DFT results

At the MACE-MPA-0 (machine-learned potential) level, the ThBiSe(100) surface [P4/nmm] (t_film = 10.8 Å) shows a surface energy per unit area of 0.47 J/m^2. At the GGA-PBE level, the (100) surface of potassium aluminum tetrafluoride (KAlF₄) [I4̄m2] (t_film = 18.3 Å) shows a surface energy per unit area of 0.16 J/m^2. At the r2SCAN+rVV10 level, the NbCoPb(110) surface [F4̄3m] (t_film = 8.5 Å) (remark: doubtful: it includes the strain energy of another functional's geometry) shows a surface energy per unit area of 2.15 J/m^2. At the PET-OMat-S (machine-learned potential) level, the CoNiGeSi(010) surface [Pmc2₁] (t_film = 11.6 Å) shows a surface energy per unit area of 1.88 J/m^2. According to PET-OMAD-S (machine-learned potential), the (100) surface of Ga2AlP2Sb [I-4m2] (8.1 Å film) has a surface energy per unit area of 0.72 J/m^2. At the PET-OMat-S (machine-learned potential) level, the orthorhombic nickel germanide(100) surface [Pnma] (t_film = 8.1 Å) shows a surface energy per unit area of 1.63 J/m^2. According to EAM (force field), the Ta₂Co(101) surface [I4/mcm] (t_film = 7.7 Å) has a surface energy per unit area of 2.27 J/m^2. At the GGA-PBEsol level, the TiNiGe(010) surface [Pnma] (t_film = 7.5 Å) (remark: doubtful: it includes the strain energy of another functional's geometry) shows a surface energy per unit area of 2.59 J/m^2.